(2×2)-O_hcp/Ru(0001) at θ_O = 0.25, adsorbed atomic Cl, coverage 0.99 per nm² | r2SCAN on r2SCAN+rVV10 geometries | work function of the adsorbate-covered surface: 5.16 eV
bare Mo(110), intact adsorbed MeCHO, coverage 0.89 per nm² | r2SCAN on r2SCAN+rVV10 geometries | work function of the adsorbate-covered surface: 4.29 eV